Calculated properties

DFT-r2SCAN run on NiSi (space group Pnma), C trapped at a vacancy of Si, C next to 5 Ni finished: energy quantum of the softest of the three localised carbon vibrations with the host held fixed = 28 meV, second-lowest of the three local vibrational mode energies of C (host atoms fixed) = 51 meV, highest vibrational mode energy ħω of C (host atoms fixed) = 66 meV